DFT results

When Cs2NpO2Cl4 (space group C2/m) is calculated with r2SCAN+rVV10 shifted to the HSE06 gap, the n(0) is 1.72, the ε_inf is 2.94, the refractive index at 589 nm is 1.74, the long-wavelength refractive-index anisotropy is 0.023, the Δn at 589 nm is 0.039 and the Abbe number (ν_d) is 36.
When Cs2Pb(SeO3)2 (space group R-3m) is calculated with r2SCAN shifted to the HSE06 gap, the n(0) is 1.85, the ε_inf is 3.41, the refractive index at 589 nm is 1.89, the long-wavelength refractive-index anisotropy is 0.115, the Δn at 589 nm is 0.125 and the Abbe number (ν_d) is 31.
We ran r2SCAN shifted to the HSE06 gap on Cs2SnAs2O6 (space group P-3m1) and found that its n(0) is 1.85, its ε_inf is 3.41, its refractive index at 589 nm is 1.88, its long-wavelength refractive-index anisotropy is 0.053, its Δn at 589 nm is 0.059 and its Abbe number (ν_d) is 34.
When C5H7Br3N2 (space group P21/c) is calculated with r2SCAN+rVV10 shifted to the HSE06 gap, the n(0) is 1.80, the ε_inf is 3.24, the refractive index at 589 nm is 1.84, the long-wavelength refractive-index anisotropy is 0.204, the Δn at 589 nm is 0.225 and the Abbe number (ν_d) is 29.
We ran r2SCAN shifted to the HSE06 gap on SrCaFe2As2F2 (space group P4mm) and found that its n(0) is 3.05, its ε_inf is 9.28, its refractive index at 589 nm is 4.04, its long-wavelength refractive-index anisotropy is 0.863, its Δn at 589 nm is 1.924 and its direct optical absorption onset E_onset at 1 μm⁻¹ is 1.18 eV.
We ran r2SCAN+rVV10 shifted to the HSE06 gap on TlAgSeCl6 (space group P312) and found that its n(0) is 2.20, its ε_inf is 4.83, its refractive index at 589 nm is 2.37, its long-wavelength refractive-index anisotropy is 0.026, its Δn at 589 nm is 0.046 and its Abbe number (ν_d) is 7.4.
When RbIrH2Cl8 (space group P-1) is calculated with r2SCAN+rVV10 shifted to the HSE06 gap, the n(0) is 2.43, the ε_inf is 5.89, the refractive index at 589 nm is 1.97, the long-wavelength refractive-index anisotropy is 0.590, the Δn at 589 nm is 0.845 and the direct optical absorption onset E_onset at 1 μm⁻¹ is 1.23 eV.
We ran r2SCAN shifted to the HSE06 gap with spin–orbit coupling on Ca2YPaSb4 (space group P2/m) and found that its n(0) is 4.12, its ε_inf is 16.9, its refractive index at 589 nm is 3.26, its long-wavelength refractive-index anisotropy is 0.353, its Δn at 589 nm is 0.231 and its direct optical absorption onset E_onset at 1 μm⁻¹ is 0.58 eV.
We ran r2SCAN shifted to the HSE06 gap with spin–orbit coupling on Rb2Pa2O5F2 (space group I4/mmm) and found that its n(0) is 1.75, its ε_inf is 3.05, its refractive index at 589 nm is 1.77, its long-wavelength refractive-index anisotropy is 0.077, its Δn at 589 nm is 0.084 and its Abbe number (ν_d) is 37.
We ran r2SCAN shifted to the HSE06 gap on TlMnCrS3 (space group P21/m) and found that its n(0) is 2.85, its ε_inf is 8.10, its refractive index at 589 nm is 3.49, its long-wavelength refractive-index anisotropy is 0.138, its Δn at 589 nm is 0.181 and its direct optical absorption onset E_onset at 1 μm⁻¹ is 1.91 eV.
When Na4FeU3N8 (space group C2/m) is calculated with r2SCAN shifted to the HSE06 gap, the n(0) is 2.58, the ε_inf is 6.66, the refractive index at 589 nm is 2.95, the long-wavelength refractive-index anisotropy is 0.696, the Δn at 589 nm is 1.205 and the direct optical absorption onset E_onset at 1 μm⁻¹ is 1.81 eV.
When C12H30Cl3CoN6 (space group R-3) is calculated with r2SCAN+rVV10 shifted to the HSE06 gap, the n(0) is 1.69, the ε_inf is 2.85, the refractive index at 589 nm is 1.71, the long-wavelength refractive-index anisotropy is 0.033, the Δn at 589 nm is 0.038 and the Abbe number (ν_d) is 41.
We ran r2SCAN+U shifted to the HSE06 gap on MgFe11O18 (space group P1) and found that its n(0) is 2.82, its ε_inf is 7.97, its refractive index at 589 nm is 2.24, its long-wavelength refractive-index anisotropy is 0.455, its Δn at 589 nm is 0.268 and its direct optical absorption onset E_onset at 1 μm⁻¹ is 1.04 eV.
When Mg(NH3)2Cl2 (space group C2/m) is calculated with r2SCAN+rVV10 shifted to the HSE06 gap, the n(0) is 1.62, the ε_inf is 2.62, the refractive index at 589 nm is 1.64, the long-wavelength refractive-index anisotropy is 0.045, the Δn at 589 nm is 0.046 and the Abbe number (ν_d) is 57.
When Li2NdGdF8 (space group I-4) is calculated with r2SCAN shifted to the HSE06 gap, the n(0) is 1.47, the ε_inf is 2.16, the refractive index at 589 nm is 1.47, the long-wavelength refractive-index anisotropy is 0.015, the Δn at 589 nm is 0.016 and the Abbe number (ν_d) is 120.
We ran r2SCAN shifted to the HSE06 gap on Bi8Ti4O21 (space group C2) and found that its n(0) is 2.40, its ε_inf is 5.76, its refractive index at 589 nm is 2.51, its long-wavelength refractive-index anisotropy is 0.057, its Δn at 589 nm is 0.077 and its Abbe number (ν_d) is 15.